Calculations on the (11-26) surface of MgCu3 [R3m] with DFT-r2SCAN yield a surface energy of 1.43 J/m2. Calculations on the (011) facet of Al₂CoGaO₆ [Pc] (no spin) with DFT-r2SCAN yield a surface energy of 1.78 J/m2. Calculations on the (010) surface of LiSbO2 [C2/c] with DFT-r2SCAN yield a surface energy of 0.07 J/m2. Calculations on the (110) facet of CuLuS₄Th [P4₁22] (another cut) with DFT-r2SCAN yield a surface energy of 0.56 J/m2. With DFT-r2SCAN, we obtain for the (001) facet of BaInMg [P4/nmm] a surface energy of 0.28 J/m2. Calculations on the (110) facet of Ca₃Mg₂₁O₃₂Ti₄ [Cmmm] with DFT-r2SCAN yield a surface energy of 0.93 J/m2. With DFT-r2SCAN, we obtain for the (100) surface of Ta4Re3Pd [P4/mmm] a surface energy of 2.77 J/m2. With DFT-r2SCAN, we obtain for the (02-21) surface of Zr2Fe3Co [R-3m] a surface energy of 2.33 J/m2. With DFT-r2SCAN, we obtain for the (100) facet of GeOs₂Si [P2₁] a surface energy of 2.03 J/m2. With DFT-r2SCAN, we obtain for the (112) facet of LaMgO₆SbSr [P2₁] (remark: may be polar) a surface energy of 1.52 J/m2. With r²SCAN+rVV10, we obtain for the (10-17) facet of Ca₂Cl₂F₄N₆Th₅ [R-3m] a surface energy of 0.87 J/m2. With r²SCAN+rVV10, we obtain for the (001) facet of Ac₂Ba₂GeSSe₂ [Pmma] a surface energy of 0.40 J/m2. Calculations on the (12-30) surface of Nd3MgAlS7 [P63] with DFT-r2SCAN yield a surface energy of 0.81 J/m2. With DFT-r2SCAN, we obtain for the (010) facet of Ge₃Rh₅ [Pbam] a surface energy of 1.74 J/m2. With DFT-r2SCAN, we obtain for the (331) facet of Heusler Co₂GaTa a surface energy of 2.77 J/m2. With DFT-r2SCAN, we obtain for the (120) facet of Be₄S₃Se [Pmn2₁] a surface energy of 0.58 J/m2.